Relaxed structures from a DFT study of the aqueous cleavage of the Si-F bond of Si(SiH3)3-F (a cluster model of silicon after a halogen's etch) by water; 2 further explicit waters

They can include metastable forms and fragments. Learned potentials proposed many of the starting structures.

The reactants' complex (1 F, 15 H, 3 O and 4 Si atoms, singlet), relaxed in B3LYP-D4 in a continuum of water:
23
pbc="F F F"
Si 1.141 2.251 2.157
Si 0.363 1.691 0.009
Si 1.822 0.315 -1.215
Si -1.9 1.048 -0.026
F 0.373 3.15 -0.817
O -1.253 -2.542 -2.419
O -0.637 -2.912 0.255
O 0.357 -0.635 1.349
H 0.054 2.135 3.165
H 1.633 3.656 2.17
H 2.26 1.365 2.572
H 2.397 1.071 -2.364
H 1.117 -0.873 -1.76
H 2.949 -0.152 -0.367
H -2.096 -0.231 -0.755
H -2.702 2.096 -0.715
H -2.433 0.89 1.352
H -1.864 -1.788 -2.451
H -0.438 -2.203 -2.824
H -0.881 -2.79 -0.694
H -1.459 -3.178 0.694
H 1.2 -0.902 1.745
H -0.006 -1.463 0.941

The products' complex (1 F, 15 H, 3 O and 4 Si atoms, singlet), relaxed in B3LYP-D4 in a continuum of water:
23
pbc="F F F"
Si -1.785 -0.222 1.176
Si 0.539 -0.029 0.852
Si 1.634 -1.851 1.864
Si 1.304 1.999 1.754
F -1.693 0.184 -3.578
O -0.452 1.842 -2.317
O 0.872 0.03 -0.795
O -0.24 -1.851 -2.339
H -2.495 0.925 0.547
H -2.105 -0.239 2.628
H -2.299 -1.477 0.564
H 3.109 -1.746 1.699
H 1.319 -1.875 3.317
H 1.185 -3.134 1.26
H 2.768 2.158 1.545
H 1.024 2.021 3.214
H 0.608 3.149 1.116
H 0.094 1.282 -1.705
H -1.033 2.367 -1.742
H -1.206 0.91 -3.056
H 0.519 -0.727 -1.344
H -0.809 -2.444 -1.823
H -0.857 -1.274 -2.834

An intermediate (1 F, 15 H, 3 O and 4 Si atoms, singlet), relaxed in B3LYP-D4 in a continuum of water:
23
pbc="F F F"
Si 0.207 -1.528 -1.612
Si -0.776 0.202 -0.195
Si -2.6 -1.163 0.426
Si -1.029 1.735 -1.97
F -1.287 1.422 0.969
O 1.158 1.861 2.766
O 0.732 0.238 0.798
O 2.924 -1.071 0.403
H 0.492 -2.844 -0.955
H 1.47 -1.175 -2.338
H -0.789 -1.836 -2.686
H -2.901 -2.206 -0.595
H -2.25 -1.884 1.685
H -3.866 -0.422 0.694
H -1.127 1.055 -3.292
H -2.209 2.637 -1.842
H 0.177 2.613 -2.027
H 1.884 1.545 3.328
H 0.395 1.935 3.362
H 0.86 0.88 1.578
H 1.586 -0.279 0.615
H 3.465 -0.691 -0.308
H 3.484 -1.023 1.196

An intermediate (1 F, 15 H, 3 O and 4 Si atoms, singlet), relaxed in B3LYP-D4 in a continuum of water:
23
pbc="F F F"
Si 2.833 -0.504 -0.221
Si 0.495 0.215 -0.363
Si 0.823 1.42 -2.367
Si 0.521 1.361 1.698
F -1.282 0.68 -0.51
O -2.24 -2.248 0.642
O -3.322 -0.013 0.996
O -0.129 -1.415 -0.399
H 3.364 -1.268 -1.399
H 3.7 0.712 -0.126
H 3.211 -1.344 0.965
H 0.31 0.604 -3.508
H 2.26 1.695 -2.654
H 0.108 2.727 -2.419
H -0.178 2.678 1.665
H -0.187 0.528 2.716
H 1.894 1.605 2.224
H -2.751 -2.772 -0.002
H -2.607 0.432 0.476
H -2.782 -1.374 0.855
H -3.23 0.314 1.906
H -1.351 -1.918 0.171
H 0.54 -2.114 -0.346
